Simulation summary

Within r2SCAN+rVV10, a free-standing (0001) film of 6 cation layers cut from wurtzite (P63mc) ZnO (2×2 cell, with 1 × (F⁻ added on the positive face and H⁺ added on the negative face) per 36 Å² cell) (remark: not checked against measurements; includes the effect of the field from its faces' net charge) is found to have a half the slab's total excess 2D stress along the 6.46 Å lattice vector (tensile positive) of -3.83 N/m, an excess in-plane normal force per unit width per face perpendicular to the 6.46 Å cell edge (positive in tension) of -3.83 N/m and an absolute in-plane excess shear stress per surface parallel to the 6.46 Å cell edge of 0.00 N/m.